A molybdenum dopant on a silicon site (Mo_Si) in 4H-carborundum (4H polytype, charge +1, spin 1/2, on the quasi-cubic site of Si, about Cs symmetry, nucleus: C with 4 Si at 1.88 to 1.89 Å, 4.84 Å from the atom with the most spin, mean of 2 alike) was studied in DD-PBE0 on HSE06 geometries, where its isotropic ¹³C hyperfine coupling constant equals 2.44 MHz, its anisotropic ¹³C HFC A_aniso (A∥ = A_iso + 2A_aniso) equals 0.51 MHz and its Voronoi atomic spin population ρ equals 0.004 electrons.

An In atom (with a share of the trapped electrons; neighbours O at 2.09, 2.10 and 2.18 Å; nearest metal In at 2.81 Å; 2.47 Å from the defect) at an O vacancy holding one H (charge -1; as H on metal; the missing O was bonded to 3 In and 1 Zn; nearest metals Zn at 2.1 Å, In at 2.3 Å, In at 2.5 Å, In at 2.5 Å and In at 2.8 Å) in amorphous InGaZnO4 of low density (5.53 g/cm³) was studied in LAK on r2SCAN geometries (remark: such values missed their lab check, which had only other elements; a learned potential made the glass; it may ionize in a larger cell; metals trap two of the electrons, and in HSE06 such forms are almost never as stable as charge +1), where its ¹¹⁵In NMR quadrupolar coupling parameter C_Q equals 290 MHz and its quadrupolar asymmetry parameter ηQ equals 0.52.

Within r2SCAN+rVV10, the band of the O-H stretch of OH bonded to two Hf (2 modes per cell) at the reacting site before the step O-H* + HfCp2Cl2 → O-Hf(C5H5)2Cl* + HCl on hydroxylated m-HfO2(-111) (2.3 terminal OH and 2.3 μ-OH per nm²) (in-plane cell area of 1.3 nm²) (remark: not checked against measurements; other bonds also changed, which the equation doesn't show) is found to have a surface-normal component of the infrared intensity per cell of 15 km/mol.

Within DFT (r2SCAN), a selenium dopant on an oxygen site (Se_O) in beta-gallia (space group #12) (on O bonded to 4 Ga at 2.01 Å on average, magnetization 0 μB per cell at charge +6 and 1 μB per cell at charge +5) (remark: it has rearranged away from the named sites; one charge is never the lowest (negative U); an unsure charge correction; the host also self-traps holes; such barriers missed their lab check, and real ones can be far lower) is found to have a classical hole capture barrier at charge +5 from the configuration coordinate diagram of 0.41 eV.